Simulation summary

Experimentally, As2Te3 (monoclinic, P21/c) has a hole mass of 0.5 m_e (density-of-states). Calculations on β-As2Te3 [R-3m] with r2SCAN yield a highest hole effective mass in any crystal direction of 0.16 m_0, an energy separation between the highest and second-highest valence bands at the VBM k-point of 0.40 eV, a closest approach in energy of the next band to the lowest conduction band in the vicinity of the CBM of 0.19 eV, a minimum VB1–VB2 splitting over states near the VBM of 0.31 eV and an electron Fermi surface complexity factor (r2SCAN) of 5.3.